Calculated properties

Task: estimate the PBE result for a neutral Se vacancy (V_{Se}) (site 1 of 3) in a sheet of Pt1 S3 Se3 Sn2 (27-atom cell) (remark: doubtful).
Answer: electron affinity 4.71 eV

Q: What does PBE give for Ga4PAs2Sb (P-42m)?
A: The enthalpy of formation is -0.28 eV atom⁻¹.